First-principles data

AgCrS2 in R3m, neutral S-on-Ag antisite, under -2% of biaxial strain in the (0001) plane, 28-atom cell by PBEsol -> calculated max. energy gap near E_F 0.435 eV, calculated HOMO-LUMO energy gap ΔE_HL 0.000 eV
Li₄NF in I4₁/a, neutral nitrogen-site vacancy (V_N), simulation box of 24 atoms by r2SCAN -> M_tot per cell 1 μB, largest single-site spin moment (m_max) 0.029 μB